Computed values

Task: estimate the r²SCAN+SOC result for a neutral P interstitial in TaNbMo5P7 in P3m1 (42-atom cell).
Answer: density of states within about 0.4 eV of the Fermi level 0.447 states/eV per atom

When SiO2 (amorphous) is measured, the mean surface energy is 0.26 J/m² (296 K, total surface energy (enthalpy), heat of solution).
Task: estimate the r²SCAN result for the (100) surface of stishovite (SiO2) in P42/mnm (4.2 Å film).
Answer: surface energy 1.33 J/m2

Task: estimate the rev-vdW-DF2 result for substitutional iron on the nickel site in NiSr2Si3 in Pmm2 (1 in 4).
Answer: density of states within about 0.4 eV of the Fermi level 0.469 states/eV per atom, spin polarisation near the Fermi level -10.29 %, net spin moment of the cell 2.032 μB and largest spin moment on one atom 2.029 μB

Task: estimate the GGA-PBEsol result for substitutional iridium on the bismuth site in BiAlBa2O6 in Fm-3m (1 in 4) (remark: doubtful: the moment doesn't fit the electron count, so bands are partly filled on this k-mesh).
Answer: net spin moment of the cell 2.517 μB and largest spin moment on one atom 1.226 μB

Task: estimate the r²SCAN result for MoW3Sb6 in Cm.
Answer: density 10.69 g/cm³, mean distance to the nearest neighbour 2.730 Å, lattice constant a 14.73 Å, lattice constant b 3.401 Å, lattice constant c 10.59 Å and β of the conventional cell 126.3 °

Q: What does r²SCAN give for SnHgCu2SeS3 in Cm?
A: The volume is 22.1 Å³/atom.

Task: estimate the HISS+SOC result for a two-dimensional (2D) nanosheet of CuSe2Cl in P21/c (3 layers).
Answer: ionization energy 6.81 eV

Q: What does GGA-PBEsol give for substitutional tin on the aluminum site (site 1 of 4) in Al4Cu5Ni in P3m1 (25% Sn) (remark: doubtful)?
A: The net spin moment of the cell is 0.215 μB and the largest spin moment on one atom is 0.217 μB.

Task: estimate the PBE0 result for RuSrTeO6 in P312.
Answer: theoretical widest gap near the Fermi level 2.696 eV, theoretical gap between filled and empty levels 2.696 eV and largest spin moment on one atom 1.341 μB

Task: estimate the DFT-LDA result for the (001) surface of AlBiTe3 in P21/m (21.4 Å film) (remark: doubtful: it includes the strain energy of another functional's geometry).
Answer: surface energy 0.40 J/m2

Q: What does r²SCAN give for substitutional hydrogen on the oxygen site (site 2 of 2) in V2BiYO8 in I-4m2 (12.5% H)?
A: The net spin moment of the cell is 1 μB.

Q: What does HSE give for substitutional silver on the magnesium site in ordered Cs0.5Rb0.5MgSb in P4mm (1 in 16)?
A: The theoretical widest gap near the Fermi level is 1.387 eV and the theoretical gap between filled and empty levels is 0.000 eV.